Calculated properties

ScZn2Ga (P3m1)
functional: r²SCAN
magnetic moment: 0.00 μB/atom

Pa2AlC2 (#63)
functional: r²SCAN
magnetic moment: 0.00 μB/atom

Cu3SnS8 (#148)
functional: r2SCAN+rVV10
magnetic moment: 0.00 μB/atom

Ca3AlAs3 (#176)
functional: r²SCAN
magnetic moment: 0.00 μB/atom

GaTi4N3 (#194)
functional: r²SCAN
magnetic moment: 0.00 μB/atom

InTaF3 (Cmm2)
functional: r²SCAN
remark: the magnetic order is undecided
magnetic moment: 0.01 μB/atom

CuZnSn (#216)
functional: r²SCAN
magnetic moment: 0.00 μB/atom

Nb3Ge5 (#113)
functional: r²SCAN
magnetic moment: 0.00 μB/atom

BaCo2NbN3 (P4/nmm)
functional: r²SCAN
remark: the magnetic order is undecided
magnetic moment: 0.41 μB/atom

MnAl3Ge (P21)
functional: r²SCAN
magnetic moment: 0.00 μB/atom

GeW2O7 (#2)
functional: r2SCAN+U+rVV10
magnetic moment: 0.00 μB/atom

TlFeO2 (R-3c)
functional: r2SCAN+U
magnetic moment: 0.00 μB/atom

VSe2O6 (P4cc)
functional: r2SCAN+U+rVV10
remark: the magnetic order is undecided
magnetic moment: 0.06 μB/atom

CuInSn2SiN4 (#1)
functional: r2SCAN+rVV10
magnetic moment: 0.00 μB/atom

Pt2GaSe5F (Cm)
functional: r2SCAN+rVV10
magnetic moment: 0.00 μB/atom

NbSbO4 (#14)
functional: HSE06
magnetic moment: 0.00 μB/atom